First-principles data

Q: What does r2SCAN+rVV10 give for a film of NiAl (110) on BaO-terminated BaTiO3 (001) (remark: the interface didn't stay intact)?
A: The film–substrate separation is 2.54 Å.

Task: estimate the r2SCAN+rVV10 result for a film of Ta (110) on zinc blende-structured SiC (110).
Answer: film–substrate separation 1.89 Å

Task: estimate the r2SCAN+rVV10 result for a film of Ni (111) on LaOBr (001).
Answer: film–substrate separation 2.38 Å

Task: estimate the r2SCAN+rVV10 result for a film of In (101) on diamond-structured C (001).
Answer: film–substrate separation 2.05 Å

Task: estimate the r2SCAN+rVV10 result for Al(111) on TaN-ended Ta2N(−12−11) (ε-Fe2N structure).
Answer: film–substrate separation 2.18 Å

Q: What does r2SCAN+rVV10 give for a film of CuZn (110) on BaO-terminated BaTiO3 (001)?
A: The film–substrate separation is 2.88 Å.

Task: estimate the r2SCAN+rVV10 result for a film of Zn (0001) on ZrC (110).
Answer: film–substrate separation 2.14 Å

Q: What does r2SCAN+rVV10 give for a film of Tl (0001) on CeO2 (111)?
A: The film–substrate separation is 2.54 Å.